Computed values

| compound | symmetry | case | experiment | method | remark | result |
|---|---|---|---|---|---|---|
| Ni4CoSi10 | R-3m | - | - | BLYP | doubtful: it includes the strain energy of another functional's geometry | E_f -0.1 eV atom⁻¹ |
| siderite (iron(II) carbonate) | - | at the lattice parameters of MnCO3 | - | r2SCAN meta-GGA | - | magnetic moment per atom 0.0 μB per atom |
| AlSc2YN4 | I4/mmm | uniaxial strain ε = -1.2% along [001] | - | PET-MAD-S 1.6 (machine-learned potential) | - | volume 12 Å^3/atom |
| LaCoO3 | Imma | -1.5% biaxial strain in the (010) plane | LaCoO3 (phase not stated): saturation moment per atom 0.12 μB (10 K, tensile-strained epitaxial film on LSAT(110), magnetization curve) | DFT (PBEsol) | - | magnetic moment per atom 0.3 μB per atom |